First-principles data

Task: estimate the r2SCAN+rVV10 result for a C atom (bonded to 3 H and C; one of 4 alike) of intact adsorbed Si(OEt)4 on pristine Al(111) (surface coverage 0.91 nm⁻²).
Answer: C–H bond length 1.09 Å, bonded C–C distance 1.51 Å and vertical distance above the highest heavy atom of the adsorbate-free surface 5.0 Å

Q: What does r2SCAN+rVV10 give for a surface C atom (bonded to 3 H, and to Si of the adsorbate; 2.0 Å below the adsorbate-free surface's top heavy atom) beside reacted SiF2 (turned into CH3F2Si (with CH3 from the slab, on Si)) on α-cristobalite SiO2(101) with 2.4 OSiMe3 and 2.4 OH per nm² (coverage 0.61 per nm²) (remark: one of several forms of this termination; other products may be lower)?
A: The C–H bond length is 1.09 Å and the r(C_surf–Si_ads) is 1.84 Å.

Task: estimate the r2SCAN+rVV10 result for a C atom (in C5H7O2; bonded to H and 2 C) of reacted acetylacetone (enol) (split into C5H7O2 (on Zr) and H (on O)) on bare, unpassivated (001) surface of the monoclinic polymorph of ZrO₂ (surface coverage 0.93 nm⁻²) (remark: the surface is metastable, as it has a lower form; other products may be lower).
Answer: C–H bond length 1.08 Å, shortest C-C bond distance 1.39 Å, maximum bond distance r_max(C–C) 1.40 Å and vertical distance above the highest heavy atom of the adsorbate-free surface 2.6 Å

Task: estimate the r2SCAN+rVV10 result for a C atom (bonded to 3 H and C; one of 6 alike) of intact adsorbed W(NtBu)2(NMe2)2 on bare Cu(111) (coverage 0.67 per nm²).
Answer: C–H bond length 1.09 Å, bonded C–C distance 1.53 Å and vertical distance above the highest heavy atom of the adsorbate-free surface 4.9 Å

Q: What does r2SCAN+rVV10 give for a C atom (in CH3Zn; bonded to 3 H and Zn) of reacted ZnMe2 (split into CH3Zn (on Ru) and CH3 (on Ru)) on O(2×2)/Ru(0001) surface with hcp-site O at 1/4 ML coverage (surface coverage 0.99 nm⁻²) (remark: other products may be lower)?
A: The C–H bond length is 1.09 Å, the C–Zn bond length is 1.93 Å and the vertical distance above the highest heavy atom of the adsorbate-free surface is 3.0 Å.

Q: What does r2SCAN+rVV10 give for a C atom (in CHO2; bonded to H and 2 O) of reacted HCOOH (split into CHO2 (on Y) and H (on O)) on clean Y₂O₃(111) (bixbyite, space group Ia-3) (surface coverage 0.52 nm⁻²) (remark: other products may be lower)?
A: The C–H bond length is 1.10 Å, the C-O bond length (min) is 1.24 Å, the d_max(C–O) is 1.28 Å and the vertical distance above the highest heavy atom of the adsorbate-free surface is 1.4 Å.

Q: What does r2SCAN+rVV10 give for a C atom (bonded to H and 2 C, and to 2 Ta of the surface) of intact adsorbed acetylacetone (enol) on pristine Ta(110) (surface coverage 0.81 nm⁻²)?
A: The C–H bond length is 1.13 Å, the shortest C-C bond distance is 1.47 Å, the maximum bond distance r_max(C–C) is 1.48 Å, the shortest adsorbate–surface C–Ta distance is 2.23 Å, the longest C–Ta bond length to the surface is 2.39 Å and the vertical distance above the highest heavy atom of the adsorbate-free surface is 1.9 Å.

Task: estimate the r2SCAN+rVV10 result for a C atom (bonded to H and 2 C, and to Zn of the surface) of intact adsorbed acetylacetone (enol) on hydroxylated wurtzite ZnO(0001), with 5.6 bridging OH per nm² (coverage 0.92 per nm²) (remark: the slab has an unscreened polarization field; at best metastable, as a reacted form is lower; a bond of the surface opens).
Answer: C–H bond length 1.09 Å, shortest C-C bond distance 1.42 Å, maximum bond distance r_max(C–C) 1.54 Å, carbon–zinc bond distance to the surface 2.13 Å and vertical distance above the highest heavy atom of the adsorbate-free surface 0.9 Å

Q: What does r2SCAN+rVV10 give for a C atom (in C6H17N2Si; bonded to 3 H and N; C-N 1.50 Å; one of 3 alike) of reacted SiMe2(NMe2)2 (split into C6H17N2Si (on N and Si) and H (on N)) on clean (0001) surface of β-Si₃N₄ (surface coverage 0.67 nm⁻²) (remark: the surface is metastable, as it has a lower form; other products may be lower)?
A: The C–H bond length is 1.09 Å and the vertical distance above the highest heavy atom of the adsorbate-free surface is 2.4 Å.

Task: estimate the r2SCAN+rVV10 result for a C atom (in C4H13N2OSn; bonded to 3 H and N; C-N 1.48 Å; one of 2 alike) of the adsorbed product of the step O-Sn(NMe2)3* + H2O → O-Sn(NMe2)2(OH)* + HNMe2 (earlier: Sn(NMe2)4 binds at O-H and loses NMe2 as HNMe2) on amorphous InGaZnO4 with 6.9 OH per nm² (coverage 0.86 per nm²) (remark: one small patch, and a learned potential made the glass; the surface is metastable, as it has a lower form; the product may have lower forms).
Answer: C–H bond length 1.09 Å and vertical distance above the highest heavy atom of the adsorbate-free surface 1.3 Å